First-principles data

| compound | space group | case | method | calculated smallest direct gap [eV] |
|---|---|---|---|---|
| Na4Br3Cl | Pm-3m | at 2 GPa | GGA-PBEsol | 4.485 |